First-principles data

We ran LAK on r²SCAN geometries on an O atom (bonded to 3 Ga and 1 Zn at 1.85 to 2.43 Å) in a-InGaZnO4 (low density, 5.53 g/cc) (melt-quench model no. 7, without defects) (remark: such values missed their lab check; a learned potential made the glass) and found that its NQCC C_Q for ¹⁷O is 2.96 MHz.